Calculated properties

Crystal	Space group	Case	Functional	Result
orthorhombic Cs2Li2SeS	No. 51	-	HSEsol	calculated least direct gap 3.27 eV; calculated band gap with spin-orbit coupling 3.19 eV; density 4.07 g/cm³; energy above competing phases 15 meV/atom
orthorhombic Ta2BC	No. 63	-	PBEsol	bulk modulus 304 GPa
orthorhombic CsTiTaO5	No. 62	elements: metals	r2SCAN	energy of the cheapest swap of two unlike atoms 0.26 eV
hexagonal LuNi3Rh3As4	No. 187	-	r2SCAN	formation energy -0.61 eV per atom